Calculated properties

crystal  case  theory  remark  electric quadrupole coupling constant C_Q of the O-17 nucleus [MHz]  electric field gradient asymmetry parameter
InGaZnO4 with an amorphous structure  O atom (bonded to 1 In, 1 Ga and 1 Zn; to 2 In, 1 Ga and 1 Zn without the defect; 3.05 Å from the defect) at interstitial H (charge -1; as a hydroxyl; nearest metals Zn at 2.3 Å, Zn at 2.5 Å, Zn at 2.6 Å, In at 2.7 Å and Ga at 3.3 Å)  r2SCAN  such values missed their lab check; a learned potential made the glass; it may ionize in a larger cell; metals trap two of the electrons, and in HSE06 such forms are almost never as stable as charge +1  5.15  0.56